DFT results

With PBE0, we obtain for antifluorite Na₂O a calculated minimum direct band gap of 4.207 eV.
With HISS, we obtain for ordered In₀.₂₅Al₀.₇₅As (Pmm2, no. 25) a calculated electronic band gap of 2.24 eV.
Calculations on Al₄N₃As (Cm, no. 8) with HISS yield a mean atomic volume of 12.8 Å3/atom.
Calculations on Mn₃ZnC (Pm-3m, no. 221) ((110)-plane biaxial strain: +2.4%) with DFT (PBEsol) (remark: without LO-TO splitting) yield a highest optical phonon frequency at Γ of 746 cm⁻¹.
With DFT-LDA, we obtain for Ag₂MnSbS₄ (I-42m, no. 121) (remark: doubtful: it includes the strain energy of another functional's geometry) an enthalpy of formation of -0.15 eV per atom.
Calculations on RbBa₂TaO₅ (Immm, no. 71) with DFT (r2SCAN) yield a frequency of the lowest Γ-point optical mode (negative values denote imaginary frequencies) of 57.13 cm⁻¹, an orientationally averaged electronic relative permittivity εr,∞ of 3.858 and a direction-averaged n(0) of 1.964.
With MACE-MPA-0 (machine-learned potential), we obtain for Y₃LuB₄ (Cm, no. 8) ((001)-plane biaxial strain: -0.8%) a mean atomic volume of 18.1 Å3/atom.
Calculations on Hf₃PtSe₈ (P-3m1, no. 164) (+1.6% (0001) biaxial strain, out-of-plane dimension fixed) with rVV10 (remark: without LO-TO splitting) yield a highest optical phonon frequency at Γ of 213 cm⁻¹.
With DFT (r2SCAN), we obtain for V₂S₃ (R-3c, no. 167) a unit-cell parameter a of 5.686 Å, a c of 16.66 Å, a density ρ of 4.230 g/cc, an avg. NN distance rNN of 2.332 Å, a d_min(V–first shell) of 2.332 Å and a distance from vanadium to the furthest atom in its first coordination sphere of 2.381 Å. Experimentally, V2S3 (phase not stated) has a density of 4.72 g/cm³ (294 K).
Calculations on Ti₄Cr₄C₃N (I4mm, no. 107) with DFT-LDA (remark: doubtful: it includes the strain energy of another functional's geometry) yield an enthalpy of formation of -0.81 eV per atom.
With MS0, we obtain for SnGe2O6 (Ima2) a directional harmonic mean hole mass ⟨1/mh*⟩⁻¹ of 3.620 m_e.
Calculations on Zn₂SnO₄ (I-42d, no. 122) with DFT (r2SCAN) yield a calculated minimum direct band gap of 1.530 eV.
Calculations on Ca₃AlO (Pm-3m, no. 221) (under uniaxial strain of +0.5% in the [110] direction) with SOGGA (remark: doubtful: the k-mesh, or the interpolation on it, may be too coarse) yield a mean atomic volume of 22.0 Å3/atom.
Calculations on Cs₂GeCl₅I (I4mm, no. 107) ((110)-plane biaxial strain: +1.5%) with DFT (PBEsol) yield a strain energy per atom of 0.727 meV per atom and a half-trace of the in-plane stress tensor (compression negative) of 0.233 GPa.
Calculations on Cd₃Zn₂Se₂Te₃ (R3m, no. 160) with DFT (PBEsol) (remark: without LO-TO splitting) yield a highest optical phonon frequency at Γ of 217 cm⁻¹.
Calculations on NbWSe₄ (Cm, no. 8) with rVV10 (remark: without LO-TO splitting) yield a highest optical phonon frequency at Γ of 281 cm⁻¹.